[AM05] orthorhombic Sr4MgZn3Ge4 [No. 44]: formation energy from the elements = -0.49 eV per atom
[MS1] tetragonal MoPt5 [No. 123]: formation energy from the elements = -0.19 eV per atom
[r2SCAN+D3(BJ)] cubic Ag3BiO4 [No. 215] (remark: doubtful: it includes the strain energy of another functional's geometry): formation energy from the elements = -0.31 eV per atom
[PBEsol] Ti4GaC3 MAX phase: formation energy from the elements = -0.90 eV per atom
[r2SCAN] monoclinic PbSnSb2O8 [No. 12]: formation energy from the elements = -1.46 eV per atom
[PBEsol] monoclinic InHfTi2N4 [No. 10]: formation energy from the elements = -1.24 eV per atom
[MS-B86bl] rhombohedral Ta3Ru2 [No. 166] (remark: doubtful: it includes the strain energy of another functional's geometry): formation energy from the elements = 0.18 eV per atom
[LDA] orthorhombic CuHg2AlTe4 [No. 31]: formation energy from the elements = -0.21 eV per atom